Formula & Symmetry & Theory & DOS near E$_F$ (about ±0.4 eV) [states/eV per atom] \\
\hline
WSi5C6 & P2 & PBEsol & 0.393 \\